We ran SevenNet-l3i5 (machine-learned potential) on Ba3PdPt2Mn3Ga3 [Cm] and found that its formation enthalpy is -0.5 eV atom⁻¹.
We ran HSE on BeCdSi2P4 [I-4] and found that its formation enthalpy is -0.3 eV atom⁻¹.
When SrMg2Rh2 [I4/mmm] is calculated with TM (remark: doubtful: it includes the strain energy of another functional's geometry), the formation enthalpy is -0.2 eV atom⁻¹.
When Ti3Nb2Ru5 [P4/mmm] is calculated with HSE (remark: doubtful: it includes the strain energy of another functional's geometry), the formation enthalpy is -0.7 eV atom⁻¹.
When HfTiSnS6 [R3] is calculated with MS1 (remark: doubtful: it includes the strain energy of another functional's geometry), the formation enthalpy is -1.1 eV atom⁻¹.
When ordered Si1.5Ge0.5C [Cmc21] is calculated with r²SCAN, the formation enthalpy is 0.0 eV atom⁻¹.
When Sn2Ge3C [Imm2] is calculated with DFT-LDA, the formation enthalpy is 0.4 eV atom⁻¹.
When Y2NiZn [P4/mmm] is calculated with GGA-PBEsol, the formation enthalpy is -0.4 eV atom⁻¹.
When MgCd5S2Se4 [Cm] is calculated with r²SCAN, the formation enthalpy is -0.9 eV atom⁻¹.
We ran GGA-PBEsol on ordered Mg0.4Cd0.4Hg0.2S0.2Se0.8 [Pm] and found that its formation enthalpy is -0.8 eV atom⁻¹.
We ran r2SCAN+D4 on Ag4CuIn [P3m1] and found that its formation enthalpy is 0.1 eV atom⁻¹.
When Sb3AsSe8 [Cm] is calculated with PET-MAD-S 1.6+D3(BJ) (machine-learned potential), the formation enthalpy is -0.2 eV atom⁻¹.